ZnHg3Se4 (I-42m)
functional: Stillinger-Weber (force field)
volume per atom: 27 Å^3/atom

Rb2Ag2HfS4 (C222, no. 21)
functional: PET-OMat-S (machine-learned potential)
volume per atom: 29 Å^3/atom

Li2BiSbS4 (P2/m, no. 10)
functional: DFT-PBEsol
volume per atom: 20 Å^3/atom

Ga2NP (Pmc21)
functional: DFT-r2SCAN
volume per atom: 15 Å^3/atom

Ba2CaSnSe3S (Pm, no. 6)
functional: DFT-HSE06
volume per atom: 31 Å^3/atom

Pd2Ge (I4/mmm)
functional: vdW-DF-cx
volume per atom: 17 Å^3/atom

CdZn2S2Se (C222), +1.5% biaxial strain in the (001) plane
functional: Stillinger-Weber (force field)
remark: doubtful: it relaxed to a cell whose proportions differ from the given one's by over 8%
volume per atom: 22 Å^3/atom

YSc3C2Te2 (P3m1, no. 156)
functional: SevenNet-0 (machine-learned potential)
volume per atom: 19 Å^3/atom